Calculated properties

At the DFT-HSE06 level, the silicon self-interstitial (Si_i) in beta-Si3N4 (charge -1, spin 1/2, about Cs symmetry, nucleus: N with 3 Si at 1.74 to 1.76 Å, 2.89 Å from the atom with the most spin) shows a smallest-magnitude principal value of the ¹⁴N hyperfine tensor of -0.84 MHz, an intermediate-magnitude principal value of the ¹⁴N hyperfine tensor of -1.04 MHz, a ¹⁴N hyperfine A-tensor eigenvalue with the largest absolute value of -1.46 MHz and a part of the ¹⁴N hyperfine constant a_iso due to core-electron spin polarization of 0.24 MHz.